{"formula": "FeMnAl₂", "sg": "P4/mmm, no. 123", "xc": "PBEsol+DMFT", "largest paramagnetic-state d-shell local moment at long times [μB]": 2.265, "maximum equal-time d-shell moment [μB]": 2.750}